beta-BiI [C2/m] / r²SCAN+rVV10 / avg. Bader vol. (Bi): 34.0 Å^3 / avg. Bader vol. (I): 46.9 Å^3
nickel aluminum germanide Ni9AlGe2 [No. 123] / r2SCAN / shear elastic modulus: 103 GPa / E: 265 GPa / Poisson's ratio: 0.29 / volumetric mass density: 8.81 g cm⁻³ / bulk modulus (K): 210 GPa / universal anisotropy index (5G_V/GR + KV/KR − 6): 0.34
La8RuAl2 intermetallic [No. 12] / r2SCAN / avg. Bader vol. (La): 28.8 Å^3 / avg. Bader vol. (Ru): 31.6 Å^3 / avg. Bader vol. (Al): 36.1 Å^3
lanthanum molybdenum oxide La2Mo3O12 [No. 113] / r2SCAN / Vzz at the La nucleus: -8.04 ×10²¹ V/m² / EFG asymmetry parameter η at the La site: 0.01 / La quadrupolar coupling magnitude: 40.1 MHz / max. NQR freq. (La): 8.58 MHz
barium silver gallium sulfide Ba4AgGaS6 [No. 14] / r²SCAN+rVV10 / E_form: -1.90 eV/atom
K3Cr(CO3)(PO4) [No. 11] / r²SCAN+U / a-axis hole mass mh,a: 5.8 m₀ / b-axis hole effective mass: 11 m₀
calcium platinum silicide Ca2Pt2Si [No. 15] / r2SCAN / B0: 89 GPa
titanium chromium carbide TiCrC [No. 189] / r2SCAN / ωp: 2.07 eV / rms electron group velocity at EF: 2.82 ×10⁵ m/s / ρλ: 34.6 ×10⁻¹⁶ Ω m² / smallest intraband plasma frequency: 2.04 eV / maximum plasma energy ħω_p: 2.14 eV / product of resistivity and electron mean free path along the most favourable axis: 33.2 ×10⁻¹⁶ Ω m²